First-principles data

| Crystal | Symmetry | Case | Functional | Remark | Result |
|---|---|---|---|---|---|
| HfZrO4 | Pc | Sc on Hf's site next to Si on Hf's site, polar orthorhombic phase, Hf and Zr in alternate (001) planes, charge -1, C1 symmetry | r2SCAN | the structure may be metastable in r2SCAN | interatomic distance d_Si–O from the defect Si, averaged over 4 adjacent O atoms 1.672 angstrom; net integrated spin magnetization 0 μB |
| theta-Al2O3 | C2/m | Mg_Al–Si_Al, charge 0, C1 symmetry | r2SCAN | - | interatomic distance d_Si–O from the defect Si, averaged over 4 adjacent O atoms 1.644 angstrom; net integrated spin magnetization 0 μB |
| cubic Y2O3 | - | Si_Y–Si_Y, charge +2, C1 symmetry | RPBE at r2SCAN's lattice | - | average distance between the other silicon atom of the defect pair and 4 neighboring oxygen atoms 1.695 angstrom; average Si–O bond length over 4 bonds to one of the two Si atoms in the defect 1.694 angstrom |
| monoclinic ZrO2 | P21/c | Si_Zr–Sr_Zr, charge -2, C1 symmetry | PBEsol at r2SCAN's lattice | the structure may be metastable in r2SCAN | interatomic distance d_Si–O from the defect Si, averaged over 4 adjacent O atoms 1.655 angstrom |